monoclinic FeCoNi3 (space group Cm) / r²SCAN / density of states within about 0.4 eV of the Fermi level: 0.805 states/eV per atom / spin polarisation near the Fermi level: -66.01 % / shear modulus (Hill average): 95.11 GPa / Young's modulus (Hill average): 247.7 GPa / largest spin moment on one atom: 3.066 μB / energy of mixing from Fe2Ni3 and Co2Ni3 in the C2/m structure: -15.66 meV/atom
tetragonal ScPd2Ag (space group P4/mmm), Cd_Ag, 1 of 8 replaced / vdW-DF3-opt1 / density of states within about 0.4 eV of the Fermi level: 0.667 states/eV per atom